Computed values

We ran HSE06 on Rh2MoTi3 (P4/mmm) and found that its calculated band gap Eg is 0.00 eV. We ran r²SCAN on Pt_Co in Co4NbSc (F-43m) (sublattice concentration 1/16) and found that its near-Fermi-level density of states (DOS, window half-width ≈ 0.4 eV) is 1.212 states/eV per atom. When ZnBeTeS (Cm) is calculated with HSE06, the calculated band gap Eg is 2.39 eV. We ran PBEsol on Au_Ag (next to 6 Ag and 6 Al) in Al5Ag2Ni (R3m) (sublattice concentration 1/8) and found that its energy of substitution is -0.46 eV. We ran r2SCAN+D4 on AsSb4P (Cm) (remark: doubtful: it includes the strain energy of another functional's geometry) and found that its ΔEf is 0.07 eV per atom. We ran LDA on the (110) surface of CsKPdH2 (I4mm) (6.0 Å film) and found that its calculated smallest direct gap is 1.576 eV. When Co_Mn in Pd2PtMn (P4/mmm) (sublattice concentration 1/8) is calculated with r²SCAN, the cell parameter a is 3.895 Å, the cell length c is 3.898 Å, the mean distance between the dopant and its 12 nearest neighbours is 2.733 Å and the lattice volume change on a per-atom basis is -0.539 %. We ran r2SCAN+SOC on an InZnPtBa(11-20) slab (R3m) (4.5 Å slab) and found that its surface energy γ is 0.73 J/m².